Computed values

r²SCAN gives an In atom (bonded to 5 O; to 6 O without the defect; 3.89 Å from the defect) at an O vacancy holding two H (charge 0; as two H on metals; the missing O was bonded to 1 In, 1 Ga and 1 Zn; nearest metals Zn at 2.6 Å, In at 2.6 Å, Ga at 2.7 Å, Zn at 2.9 Å and Zn at 3.2 Å) in InGaZnO4 (amorphous, low density, 5.53 g/cm³) (remark: such values missed their lab check, which had only other elements; a learned potential made the glass) a ¹¹⁵In quadrupolar coupling constant C_Q of 344 MHz and an asymmetry ηQ of the quadrupole coupling tensor of 0.22.
r2SCAN with semicore states predicts that an In atom (bonded to 6 O at 2.11 to 2.32 Å) in amorphous In-Ga-Zn oxide (In:Ga:Zn = 4:1:1) (defect-free, quenched sample 4) (remark: such values missed their lab check, which had only other elements; a learned potential made the glass) has a ¹¹⁵In quadrupolar coupling constant C_Q of -246 MHz.